Within GGA-PBE, a neutral Te vacancy in a sheet of MoSTe (under +1% of biaxial strain in its plane, 36-atom cell) is found to have a vertical height h between the lowest and highest atoms of 3.512 angstrom, an average outward displacement of the defect's nearest neighbors of -0.055 angstrom and a largest atomic shift in the host crystal of 0.138 angstrom.

A neutral Se vacancy (next to 3 Bi) in a sheet of Bi3SbSe3Te3 (supercell of 20 atoms) was studied in GGA-PBE, where its vertical height h between the lowest and highest atoms equals 7.575 angstrom, its average outward displacement of the defect's nearest neighbors equals -0.073 angstrom and its largest atomic shift in the host crystal equals 0.425 angstrom.

Within GGA-PBEsol, a slab cut parallel to the (001) plane of rubidium calcium hydride Rb2CaH4 (t ≈ 15 Å, outermost H atoms replaced with F) is found to have a vertical height h between the lowest and highest atoms of 11.73 angstrom and a distance from a substituted site to the nearest host atom in the film of 2.176 angstrom.

Ge substituting for Sc (3-fold site) in a sheet of Sc2SeTe2 (x_Ge = 25%) was studied in GGA-PBEsol, where its vertical height h between the lowest and highest atoms equals 6.894 angstrom, its average of the 3 shortest interatomic distances from the doping site equals 2.560 angstrom and its ΔA_atom/A_atom equals -3.575 %.

Sb substituting for S (site 1 of 2) in a sheet of ordered GeS0.5Se0.5 (x_Sb = 12.5%) was studied in GGA-PBE, where its vertical height h between the lowest and highest atoms equals 3.165 angstrom, its average of the 3 shortest interatomic distances from the doping site equals 2.844 angstrom and its ΔA_atom/A_atom equals -0.767 %.

A neutral S vacancy (site 2 of 2) in a sheet of Al4TeSeS2 (32-atom cell) was studied in r²SCAN, where its vertical height h between the lowest and highest atoms equals 5.287 angstrom, its average outward displacement of the defect's nearest neighbors equals -0.257 angstrom and its largest atomic shift in the host crystal equals 0.531 angstrom.

Within rev-vdW-DF2, an ultrathin sheet of BSb [Fmm2] (2L) (remark: doubtful: the cell's symmetry or starting geometry may have kept it from a lower structure) is found to have a vertical height h between the lowest and highest atoms of 3.985 angstrom and an average interlayer distance d of 3.983 angstrom.

A neutral Ca vacancy in a sheet of CaH2O2 (supercell of 35 atoms) was studied in GGA-PBE, where its vertical height h between the lowest and highest atoms equals 4.273 angstrom, its average outward displacement of the defect's nearest neighbors equals 0.064 angstrom and its largest atomic shift in the host crystal equals 1.113 angstrom.

Within r²SCAN, P substituting for Se (next to 3 Ti) in a sheet of tantalum titanium selenide TaTi2Se6 (x_P = 8.33%) is found to have a vertical height h between the lowest and highest atoms of 3.131 angstrom, an average of the 3 shortest interatomic distances from the doping site of 2.390 angstrom and a ΔA_atom/A_atom of 0.302 %.

Within GGA-PBEsol, a neutral Br vacancy in a sheet of Br2Ca2CuO2 (supercell of 28 atoms) is found to have a vertical height h between the lowest and highest atoms of 6.065 angstrom, an average outward displacement of the defect's nearest neighbors of 0.085 angstrom and a largest atomic shift in the host crystal of 0.143 angstrom.

A neutral N-on-Al antisite in a sheet of aluminum nitride AlN (supercell of 32 atoms) was studied in GGA-PBE, where its vertical height h between the lowest and highest atoms equals 0.000 angstrom, its average outward displacement of the defect's nearest neighbors equals -0.349 angstrom and its largest atomic shift in the host crystal equals 0.349 angstrom.

As substituting for Se in a sheet of SSeSn (x_As = 14.3%) was studied in GGA-PBE, where its vertical height h between the lowest and highest atoms equals 3.198 angstrom, its average of the 3 shortest interatomic distances from the doping site equals 2.723 angstrom and its ΔA_atom/A_atom equals -1.261 %.